Computed values

aqueous cleavage of the Si-Si bond of Si(OH)-Si at a corner of a ten-atom cage cut from silicon and capped with H, as on a (111) face (a cluster model of silicon) by F⁻, 3 additional explicit water molecules, 1 M etchant, associative mechanism | LC-ωPBE-D3(BJ)/SMD//B3LYP-D4 (remark: this method missed its lab check) | activation free energy at 25 °C (largest rise from the reactants or any earlier minimum): 90.7 kJ/mol | log10 of the Eyring rate constant per bond (s⁻¹) at 25 °C and 1 M etchant: -3.1